First-principles data

At the PBEsol level, a (11-20) film of NaBiS2 (about 8 Å thick ({110} on the underlying cubic axes), with Y for the outermost Bi) shows an ionization potential of 5.06 eV.